Task: estimate the PBEsol ΔSCF on r2SCAN+rVV10 geometries result for a Ni atom (in C5H5Ni; bonded to 5 C, and to N of the surface) of reacted NiCp2 (split into C5H5Ni (on N) and C5H5 (on Ti)) on bare TiN(100) (coverage 0.86 per nm²) (remark: not checked against measurements; other products may be lower; less sure for a transition metal in a compound).
Answer: core-level Ni 2p3/2 binding-energy shift (relative to Ni bonded to 4 C in gaseous Ni(CO)4, after adding the adsorbate-free surface's work function) -6.12 eV

Q: What does r2SCAN ΔSCF on r2SCAN+rVV10 geometries give for a surface Ni atom (bonded to 4 Si, and to N of the adsorbate; 0.2 Å above the adsorbate-free surface's top heavy atom; one of 2 alike) beside intact adsorbed Sn(NMe2)4 on clean (010) face of orthorhombic NiSi (Pnma, shortest axis b) (areal coverage of 0.44 per square nanometer) (remark: its lab check passed, but had no case like this; the thin slab distorts; the surface is metastable, as it has a lower form; at best metastable, as a reacted form is lower)?
A: The core-level Ni 2p3/2 binding-energy shift (relative to the substrate's own line) is -0.73 eV, the initial-state part of the Ni 2p3/2 shift (relative to the substrate's own line) is -0.66 eV and the final-state (screening) part of the Ni 2p3/2 shift (relative to the substrate's own line) is -0.07 eV.

Q: What does r2SCAN ΔSCF on r2SCAN+rVV10 geometries give for a Ni atom (in C5H7NiO2; bonded to 2 O, and to 2 Si of the surface) of the adsorbed product of the step Si-H* + Ni(acac)2 → Si-Ni(acac)* + Hacac on H-terminated Si(100)-(2×1) (one H per dimer atom) (areal coverage of 0.85 per square nanometer) (remark: not checked against measurements; the product may have lower forms; less sure for a transition metal in a compound)?
A: The core-level Ni 2p3/2 binding-energy shift (relative to Ni bonded to 4 O in gaseous Ni(acac)2) is -2.57 eV, the initial-state part of the Ni 2p3/2 shift (relative to Ni bonded to 4 O in gaseous Ni(acac)2) is -0.23 eV and the final-state (screening) part of the Ni 2p3/2 shift (relative to Ni bonded to 4 O in gaseous Ni(acac)2) is -2.34 eV.